Computed values

Formula; Symmetry; System; Method; Result; experiment
Ca2Cr2O5; Ima2; -; r²SCAN+U; "density 3.98 g cm⁻³; decomposition energy ΔE_d (compound minus competing phases) 149 meV per atom"; -
Cs2Al2S3I2; P-43m, no. 215; -; PBE; "density 2.74 g cm⁻³; decomposition energy ΔE_d (compound minus competing phases) 30 meV per atom; cohesive energy per atom 3.50 eV/atom"; -
Li4OI2; P4/mmm, no. 123; -; PBE; "density 3.80 g cm⁻³; decomposition energy ΔE_d (compound minus competing phases) 62 meV per atom; cohesive energy per atom 3.18 eV/atom"; -
Cs2Tl5Br7; R-3m, no. 166; -; r²SCAN+rVV10; "density 6.59 g cm⁻³; decomposition energy ΔE_d (compound minus competing phases) 12 meV per atom; cohesive energy per atom 2.95 eV/atom"; -
Ca3Sn; Pm-3m; -; r2SCAN; "density 3.18 g cm⁻³; cohesive energy per atom 2.90 eV/atom; density of states at the Fermi energy 0.086 per eV per atom"; -
La5Re2N9; I4/mmm, no. 139; -; r2SCAN; "density 8.40 g cm⁻³; decomposition energy ΔE_d (compound minus competing phases) 59 meV per atom; cohesive energy per atom 6.05 eV/atom; density of states at the Fermi energy 0.11 per eV per atom"; -
ZrCoZnAl4; P4/mmm; -; r2SCAN; "density 4.88 g cm⁻³; decomposition energy ΔE_d (compound minus competing phases) -5 meV per atom; cohesive energy per atom 4.24 eV/atom; density of states at the Fermi energy 0.30 per eV per atom"; -
Ca3NiO4; Pm-3m, no. 221; -; PBE; "density 3.90 g cm⁻³; decomposition energy ΔE_d (compound minus competing phases) 146 meV per atom; cohesive energy per atom 5.15 eV/atom"; -
BaPd4Sn2; I4/mcm, no. 140; -; PBE; "density 8.84 g cm⁻³; decomposition energy ΔE_d (compound minus competing phases) -25 meV per atom; cohesive energy per atom 3.94 eV/atom; density of states at the Fermi energy 0.45 per eV per atom"; -
Ba5IrPbGe; Fmmm; -; r2SCAN; "density 6.27 g cm⁻³; decomposition energy ΔE_d (compound minus competing phases) 0 meV per atom; cohesive energy per atom 3.56 eV/atom; density of states at the Fermi energy 0.13 per eV per atom"; -
BeMoO4; P3121, no. 152; -; r2SCAN; "density 3.27 g cm⁻³; decomposition energy ΔE_d (compound minus competing phases) 4 meV per atom; cohesive energy per atom 5.83 eV/atom"; -
Ta2VW6As; P4/nmm; no spin; r2SCAN; "density 16.30 g cm⁻³; cohesive energy per atom 7.28 eV/atom; density of states at the Fermi energy 0.394 per eV per atom"; -
Al2SiO4F2; Cm, no. 8; -; r2SCAN; "density 3.50 g cm⁻³; decomposition energy ΔE_d (compound minus competing phases) 50 meV per atom; cohesive energy per atom 6.15 eV/atom"; Al2SiO4F2 (topaz, Pnma): density 3.53 g/cm³ (298 K)
FeWF6; P-1, no. 2; -; r²SCAN+U; "density 5.29 g cm⁻³; decomposition energy ΔE_d (compound minus competing phases) -53 meV per atom"; -
LiPdCrF6; P42nm; -; r²SCAN+U; density 4.41 g cm⁻³; -
ThTa2N4; Cmcm; -; r2SCAN; "density 12.52 g cm⁻³; decomposition energy ΔE_d (compound minus competing phases) 106 meV per atom; cohesive energy per atom 7.36 eV/atom; density of states at the Fermi energy 0.19 per eV per atom"; -